Formula, Case, Method, Remark, Result
H_i near the a-HfO2/a-In3GaZn2O8 interface, "within amorphous HfO2, 6.2 Å off interface 2, attached to 1 O in charge state q = +1, to 3 Hf in charge state q = -1", HSE06, one site in one model; shallow levels aren't counted, stable charge state across the a-In3GaZn2O8 band gap 1 e
O-vacancy defect near the interface of an amorphous Al2O3 film on amorphous SiO2, "distance to interface 2 = 4.5 Å, in a-SiO2, Si coordination number 2", HSE06, one site in one model; not converged with the cell's size; this method missed its lab check, Fermi level above the amorphous Al2O3 VBM at which charge states +2 and 0 have equal formation energy 2.98 eV; E_CBM(a-Al2O3) − ε(+2/0) 2.46 eV; Fermi level above the amorphous SiO2 VBM at which charge states +2 and 0 have equal formation energy 3.47 eV; E_CBM(a-SiO2) − ε(+2/0) 4.00 eV
Si–N bond cleavage in Si(OH)3-NHSiH3 (a silicon nitride cluster model) by OH⁻ with N(CH3)4⁺ in aqueous solution, "associative route in 1 M pre-associated etchant with 3 extra explicit solvent waters, an alternative to the lowest-lying route located", r²SCAN-D4/SMD//B3LYP-D4, this method missed its lab check; ωB97M-V's Si-N barriers are far below those from measured etch rates, Gibbs free energy barrier at 25 °C (largest rise from the reactants or any preceding minimum) 63.5 kJ mol⁻¹
perovskite SrTiO3, "(001) film clamped to the lattice of SrRuO3, space group Cc", r²SCAN+rVV10, not checked against measurements; its symmetry isn't settled, average bond length dav of Sr 2.745 angstrom; length of the shortest bond to any strontium atom 2.630 angstrom; Sr-site ECoN 11.6; Δr_max(Sr) from the ideal site 0.06 angstrom; average bond length dav of Ti 1.949 angstrom; length of the shortest bond to any titanium atom 1.905 angstrom
amorphous In-Ga oxide (In:Ga = 1:1), "In atom (bonded to 6 O at 2.07 to 2.27 Å), defect-free, quenched sample 2", HSE06 on r²SCAN geometries, "such values missed their lab check, which had only other elements; a learned potential made the glass", C_Q (e²qQ/h) of ¹¹⁵In -206 MHz
B1-phase GaN with Si occupying 12.5% of the cation sites and 4.17% of the cation sites vacant for charge compensation, "relaxed lattice parameters and positions (zero stress), one Ga40Si6N48 SQS, no configurational averaging", r2SCAN, the same calculation in r2SCAN+rVV10 missed its lab check, energy relative to the wurtzite-type (B4) structure 841.2 meV per formula unit
polar orthorhombic (Pca21) HfO2, "(011) film at +3% biaxial strain, uniform polarization reversal with oxygen crossing the cation planes, through Pbcm", r²SCAN+rVV10, -, V‡ per cation site 33.14 Å³; calculated band gap (at the transition state) 4.89 eV
dissociation of HfHF2 into HfF2 and H in the gas phase, -, PBE0-D3(BJ)//ωB97X-D3(BJ), not checked against measurements; the spin-orbit correction may lower a closed shell slightly too much, bond dissociation energy at 0 K 3.04 eV